Simulation summary

Nb5Ba2NaO15 in No. 100
functional: r²SCAN
electron mass m* in the basal (ab) plane: 1.0 m_e
conduction-band effective mass along c: 12 m_e

HfMnSr2O6 in No. 87
functional: r2SCAN+U
electron mass m* in the basal (ab) plane: 0.52 m_e
conduction-band effective mass along c: 1.4 m_e

Gd2Ge2O7 in P41212
functional: r²SCAN
electron mass m* in the basal (ab) plane: 0.56 m_e
conduction-band effective mass along c: 0.40 m_e

Sr8As5Cl in No. 82
functional: r2SCAN+rVV10
electron mass m* in the basal (ab) plane: 0.58 m_e
conduction-band effective mass along c: 0.18 m_e

Sr3Se2S in No. 71
functional: r2SCAN+rVV10
me*[010]: 0.38 m_e
effective mass of electrons along the crystallographic a axis: 0.41 m_e
conduction-band effective mass along c: 0.42 m_e

Zn2LiF5 in No. 63
functional: r²SCAN
effective mass of electrons along the crystallographic a axis: 0.52 m_e
conduction-band effective mass along c: 0.55 m_e
me*[010]: 0.58 m_e

AmLaRa2O6 in No. 87
functional: r²SCAN
electron mass m* in the basal (ab) plane: 16 m_e

K3InAs2O8 in No. 12
functional: r²SCAN
me*[010]: 0.38 m_e
effective mass of electrons along the crystallographic a axis: 0.47 m_e
conduction-band effective mass along c: 0.67 m_e

Ir2TiZrSb2 in No. 6
functional: r²SCAN
conduction-band effective mass normal to the (001) plane: 0.56 m_e
me*[010]: 0.83 m_e
effective mass of electrons along the crystallographic a axis: 0.84 m_e

orthorhombic ZnCu2GeS4
functional: r²SCAN
effective mass of electrons along the crystallographic a axis: 0.20 m_e
conduction-band effective mass along c: 0.21 m_e
me*[010]: 0.26 m_e

PuCu2Ba2S5 in No. 12
functional: r²SCAN
me*[010]: 7.0 m_e

Nb3NaO8 in No. 72
functional: r²SCAN
effective mass of electrons along the crystallographic a axis: 0.89 m_e
me*[010]: 2.0 m_e
conduction-band effective mass along c: 5.3 m_e

Au2F5 in No. 2
functional: r²SCAN
electron effective mass m* along a direction tilted 2° from the reciprocal axis b*: 1.5 m_e
electron effective mass at 4° from the a axis: 3.9 m_e
electron effective mass me* at 3° from the (001) normal: 26 m_e

Na2Cu(SO4)2·2H2O in P21/c
functional: r²SCAN
me*[010]: 26 m_e
electron effective mass me* at 4° from c: 29 m_e

HfTiO4 in Cmmm
functional: r²SCAN
conduction-band effective mass along c: 0.91 m_e
me*[010]: 1.2 m_e
effective mass of electrons along the crystallographic a axis: 2.0 m_e

Mg2Te2O7 in No. 8
functional: r²SCAN
electron effective mass me* at 2° from the (001) normal: 0.85 m_e
me*[010]: 1.7 m_e
electron effective mass at 2° from the a axis: 1.9 m_e

Mn4La2Ba2O11 in No. 65
functional: r2SCAN+U
conduction-band effective mass along c: 0.24 m_e
effective mass of electrons along the crystallographic a axis: 2.3 m_e
me*[010]: 42 m_e

Pa2ThO7 in No. 166
functional: r²SCAN
electron mass m* in the basal (ab) plane: 5.3 m_e
conduction-band effective mass along c: 40 m_e

Pr3Si2O8Cl in No. 15
functional: r²SCAN
me*[010]: 0.56 m_e
mn* at 8° to the bc-plane normal: 1.4 m_e
electron effective mass me* at 8° from c: 2.6 m_e

AgCuZnF6 in P-31c
functional: r²SCAN
electron mass m* in the basal (ab) plane: 9.1 m_e

NpOCl4 in No. 87
functional: r2SCAN+rVV10
conduction-band effective mass along c: 1.3 m_e

MoTlH2Cl8 in No. 2
functional: r2SCAN+U+rVV10
electron mass 3° off the [01−1] direction: 0.98 m_e
electron mass 15° off the [011] direction: 2.6 m_e
electron effective mass at 4° from the a axis: 9.3 m_e

Cu3LiRb2F12 in No. 166
functional: r²SCAN
electron mass m* in the basal (ab) plane: 10 m_e

MoF3 in No. 167
functional: r2SCAN+U
electron mass m* in the basal (ab) plane: 1.4 m_e
conduction-band effective mass along c: 1.2 m_e